Within r2SCAN+rVV10, rhombohedral palladium selenide (Pd2Se3) (R-3m) is found to have a volume of 20 A^3/atom.